{"formula": "BeZn3O4", "sg": "I-42m, no. 121", "case": "under 5 GPa pressure", "xc": "HSE06", "calculated direct gap E_g,dir [eV]": 3.463}
{"formula": "InAl5Sb6", "sg": "P3m1, no. 156", "xc": "TPSSh", "calculated direct gap E_g,dir [eV]": 1.244}
{"formula": "Cs2SiCl4Br2", "sg": "I4/mmm", "xc": "RS-DDH", "calculated direct gap E_g,dir [eV]": 5.689}
{"formula": "BiGaWO6", "sg": "P312", "xc": "HLE17", "calculated direct gap E_g,dir [eV]": 2.085}